Simulation summary

Task: estimate the strained cells' stresses (r²SCAN+rVV10) result for Na3AlAs2 (Ibam) (temperature: 300, carriers: electrons, doping: 19).
Answer: input longitudinal modulus for the AMSET calculation 46 GPa

Task: estimate the strained cells' stresses (r²SCAN+rVV10) result for rock-salt barium telluride.
Answer: input longitudinal modulus for the AMSET calculation 57 GPa

Q: What does strained cells' stresses (r²SCAN+rVV10) give for orthorhombic silicon diarsenide?
A: The input longitudinal modulus for the AMSET calculation is 49 GPa.

Task: estimate the strained cells' stresses (r²SCAN+rVV10) result for HgCd3Se4 (P-43m).
Answer: input longitudinal modulus for the AMSET calculation 72 GPa

Task: estimate the strained cells' stresses (r²SCAN) result for alpha-KNO3 (Pnma).
Answer: input longitudinal modulus for the AMSET calculation 32 GPa

Task: estimate the strained cells' stresses (r²SCAN+rVV10) result for Mg1 Te2 Zn1 (P4̄m2, tetragonal).
Answer: input longitudinal modulus for the AMSET calculation 68 GPa

Q: What does strained cells' stresses (r²SCAN) give for Cs1 Ga2 H8 Na1 (R3̄, rhombohedral)?
A: The input longitudinal modulus for the AMSET calculation is 19 GPa.

Q: What does strained cells' stresses (r²SCAN) give for SrGa₂S₄ (strontium thiogallate) (Cccm, orthorhombic)?
A: The input longitudinal modulus for the AMSET calculation is 72 GPa.

Q: What does strained cells' stresses (r²SCAN) give for Al1 Cu1 S1 Se1 (I2₁2₁2₁, orthorhombic)?
A: The input longitudinal modulus for the AMSET calculation is 126 GPa.

Task: estimate the strained cells' stresses (r²SCAN) result for β-sodium gallate.
Answer: input longitudinal modulus for the AMSET calculation 128 GPa

Task: estimate the strained cells' stresses (r²SCAN+rVV10) result for Cd1 Te2 Zn1 (I4̄2d, tetragonal).
Answer: input longitudinal modulus for the AMSET calculation 72 GPa

Q: What does strained cells' stresses (r²SCAN) give for Ba2ZnSb2 (Ibam)?
A: The input longitudinal modulus for the AMSET calculation is 58 GPa.